Simulation summary

With PBEsol ΔSCF on r²SCAN geometries, we obtain for substitutional tin on the silicon site adjacent to substitutional nitrogen on the oxygen site in alpha-quartz silicon dioxide (P3_221) (charge -1, atom: N with 1 Si at 1.64 Å and 1 Sn at 1.90 Å, part of the defect) (remark: such values missed their lab check) a N 1s binding energy minus that of nitrogen substituting for oxygen in charge state -1 of 0.61 eV.

With PBEsol ΔSCF on r²SCAN geometries, we obtain for a nitrogen vacancy defect adjacent to a silicon-on-nitrogen antisite in beta-silicon nitride (charge -2, on the N site with 3 Si at 1.73 to 1.74 Å, atom: N with 3 Si at 1.66 to 1.82 Å, 2.8 Å from the defect) (remark: such values missed their lab check) a nitrogen 1s core-electron binding energy minus its value at the same site in the defect-free lattice of -1.99 eV and a N 1s core-level shift with respect to the site-averaged pristine bulk value of -1.89 eV.